Computed values

ordered Sc0.75In0.25N (space group Cmmm, No. 65) was studied in PBEsol, where its energy difference ΔE with respect to the C2/m arrangement having 46% dissimilar-atom pairs equals -5.136 meV atom⁻¹. Within RPBE, Ta3WC4 (tantalum tungsten carbide) (space group P-1, No. 2) (C2/m order with 42% unlike pairs) (remark: doubtful: it includes the strain energy of another functional's geometry) is found to have an energy difference ΔE with respect to the C2/m arrangement having 46% dissimilar-atom pairs of 2.517 meV atom⁻¹.